{"compound": "hydroxylated α-cristobalite SiO₂(101) (single silanols, 4.9 OH/nm²)", "system": "band of the bend of OH bonded to Hf and Si (the lower in wavenumber of 2 such; one mode per cell) at the reacting site before the step Hf-O-H* + AlMe3 → Hf-O-AlMe2* + CH4 (earlier: HfCl4 binds at O-H and loses Cl as HCl, then H2O replaces the grafted group's Cl with OH, releasing HCl (three times)), 1.6 nm² per periodic cell", "method": "r2SCAN+rVV10", "remark": "not checked against measurements; less sure, as it couples to atoms that were held", "out-of-plane IR intensity per cell [km/mol]": 17}